First-principles data

FeRh₆Pt (space group P4/mmm) / DFT (r2SCAN) / shear modulus G: 133 GPa / Young's modulus of elasticity: 340 GPa / Poisson's ratio ν: 0.28 / calculated density: 13.1 g/cm³ / bulk modulus: 262 GPa / universal anisotropy index (5G_V/GR + KV/KR − 6): 0.45
Sc₂Fe₃Ir (space group P6₃/mmc) / DFT (r2SCAN) / shear modulus G: 73.9 GPa / Young's modulus of elasticity: 186 GPa / Poisson's ratio ν: 0.26 / calculated density: 8.19 g/cm³ / bulk modulus: 128 GPa / universal anisotropy index (5G_V/GR + KV/KR − 6): 0.05
Mn₂Pt₉In (space group P4/mmm) / DFT (r2SCAN) / shear modulus G: 76.8 GPa / Young's modulus of elasticity: 207 GPa / Poisson's ratio ν: 0.35 / calculated density: 17.8 g/cm³ / bulk modulus: 223 GPa / universal anisotropy index (5G_V/GR + KV/KR − 6): 0.30
Ti2Co2PdAl5 (space group P4/mbm) / DFT (r2SCAN) / shear modulus G: 59.0 GPa / Young's modulus of elasticity: 156 GPa / Poisson's ratio ν: 0.33 / calculated density: 5.31 g/cm³ / bulk modulus: 149 GPa / universal anisotropy index (5G_V/GR + KV/KR − 6): 3.8
WPd₅Au₄ (space group P4/mmm) / DFT (r2SCAN) / shear modulus G: 54.4 GPa / Young's modulus of elasticity: 149 GPa / Poisson's ratio ν: 0.37 / calculated density: 15.7 g/cm³ / bulk modulus: 184 GPa / universal anisotropy index (5G_V/GR + KV/KR − 6): 0.74
Au2(Se2O5)(SeO3)2 (space group C2/c) / DFT (r2SCAN) / shear modulus G: 11.0 GPa / Young's modulus of elasticity: 29.1 GPa / Poisson's ratio ν: 0.32 / calculated density: 5.65 g/cm³ / bulk modulus: 22.4 GPa / universal anisotropy index (5G_V/GR + KV/KR − 6): 4.8
Sr₃LaFe₂Ta₂O₁₂ (space group P1) / r2SCAN+U / shear modulus G: 71.3 GPa / Young's modulus of elasticity: 186 GPa / Poisson's ratio ν: 0.31 / calculated density: 6.95 g/cm³ / bulk modulus: 161 GPa / universal anisotropy index (5G_V/GR + KV/KR − 6): 0.16
ZrTiCu (space group P4/mmm) / DFT (r2SCAN) / shear modulus G: 52.6 GPa / Young's modulus of elasticity: 138 GPa / Poisson's ratio ν: 0.31 / calculated density: 6.51 g/cm³ / bulk modulus: 122 GPa / universal anisotropy index (5G_V/GR + KV/KR − 6): 0.64